DFT results

At the transition-state theory on r²SCAN+rVV10 level, the reaction O-Ta(NtBu)(NEtMe)2* + H2O → O-Ta(NtBu)(NEtMe)(OH)* + HNEtMe (co-reactant's ligand exchange; following O-H* + Ta(NtBu)(NEtMe)3 → O-Ta(NtBu)(NEtMe)2* + HNEtMe; the grafted Ta is bonded to one O of the surface) on hydroxylated α-cristobalite SiO2(101) (single silanols, 4.9 OH/nm²) (simulation cell of area 1.63 nm²) (remark: this method missed its lab check on barriers; a higher saddle may lie on the way; a lower path may exist; the products lie above the transition state; the reference surface relaxed to a lower form) shows a log10(k/s⁻¹) from the adsorbed state at 300 °C of 8.2 and a log10(k/s⁻¹) from the adsorbed state at 400 °C of 8.6.